First-principles data

r2SCAN run on lithium vanadium fluoride LiVF6 (Fm-3m) finished: ΔE_f = -3.04 eV per atom
MS1 run on CaTi2Au3 (P4/mmm) (remark: doubtful: it includes the strain energy of another functional's geometry) finished: ΔE_f = -0.59 eV per atom
PBEsol+D3(BJ) run on Zn3Mg2S2SeTe2 (Cm) finished: ΔE_f = -0.72 eV per atom
PBEsol+D3(BJ) run on intermetallic SrHg2In2 (I4/mmm) (remark: doubtful: it includes the strain energy of another functional's geometry) finished: ΔE_f = -0.41 eV per atom
optPBE-vdW run on BeGeP2 (I-42d) finished: ΔE_f = -0.33 eV per atom
TM run on titanium phosphide Ti3P (Pm-3n) finished: ΔE_f = -0.62 eV per atom
r2SCAN run on Cd2Pb2SSe3 (Pm) finished: ΔE_f = -0.66 eV per atom
HSE06 run on intermetallic ScZrRuRh (P4mm) (remark: doubtful: it includes the strain energy of another functional's geometry) finished: ΔE_f = -1.04 eV per atom
PBEsol run on LuTaO4 (I41/a) (remark: doubtful: two programs disagree under PBEsol) finished: ΔE_f = -3.28 eV per atom
optB86b-vdW run on gallium aluminum arsenide Ga3Al4As7 (R3m) (remark: doubtful: it includes the strain energy of another functional's geometry) finished: ΔE_f = -0.41 eV per atom
r2SCAN run on barium calcium sulfide BaCa2S3 (Immm) finished: ΔE_f = -2.31 eV per atom
PBEsol run on SnIn3Ge2Sb3 (R3) finished: ΔE_f = 0.03 eV per atom
PBEsol run on Pt3Pd3Ag3In2Ga (Cmm2) finished: ΔE_f = -0.31 eV per atom
LDA run on K2TeS3 (Cc) (remark: doubtful: it includes the strain energy of another functional's geometry) finished: ΔE_f = -0.81 eV per atom
LDA run on TlGeGaF6 (P3) (remark: doubtful: it includes the strain energy of another functional's geometry) finished: ΔE_f = -2.37 eV per atom
vdW-DF2 run on AlTlZnSeTe3 (P1) finished: ΔE_f = -0.44 eV per atom
r2SCAN run on intermetallic Hf2Bi (I4/mmm) finished: ΔE_f = -0.13 eV per atom
LDA run on lithium sodium zinc sulfide LiNaZnS2 (C2/c) (remark: doubtful: it includes the strain energy of another functional's geometry) finished: ΔE_f = -1.07 eV per atom
PBEsol+SOC run on barium aluminum silicide Ba2AlSi3 (Imm2) (remark: doubtful: it includes the strain energy of another functional's geometry) finished: ΔE_f = -0.36 eV per atom
TPSS run on Ta4Si2CN (P-3m1) finished: ΔE_f = -0.60 eV per atom
r²SCAN+D3(BJ) run on CsRbTlInO4 (P2/m) finished: ΔE_f = -1.44 eV per atom
r²SCAN+D3(BJ) run on Zn2MgS2Se (I-4m2) (remark: doubtful: it includes the strain energy of another functional's geometry) finished: ΔE_f = -1.17 eV per atom
PBEsol+D3(BJ) run on barium strontium oxide Ba7SrO8 (P-6m2) finished: ΔE_f = -2.88 eV per atom
MACE-MPA-0 (machine-learned potential) run on C4SiGe3 (R3m) finished: ΔE_f = 0.77 eV per atom
MACE-MPA-0 (machine-learned potential) run on intermetallic Sr2PtCo3 (R-3m) finished: ΔE_f = 0.00 eV per atom
r²SCAN+rVV10 run on intermetallic Ti4NiCu (P4/mmm) finished: ΔE_f = -0.21 eV per atom
r2SCAN run on TaNb5Mo4Rh2 (I4/mmm) finished: ΔE_f = -0.24 eV per atom
PBEsol run on intermetallic YNi4Al (Cmmm) finished: ΔE_f = -0.52 eV per atom
optB86b-vdW run on Bi4As2Se3 (P-3m1) (remark: doubtful: it includes the strain energy of another functional's geometry) finished: ΔE_f = -0.20 eV per atom
HSE06 run on intermetallic RhCuAl2 (P4/mmm) (remark: doubtful: it includes the strain energy of another functional's geometry) finished: ΔE_f = -0.79 eV per atom
PBEsol run on intermetallic W2Ru3Pt3 (P-6m2) finished: ΔE_f = -0.20 eV per atom
r2SCAN run on intermetallic Pt2CuIn (Pmmm) finished: ΔE_f = -0.39 eV per atom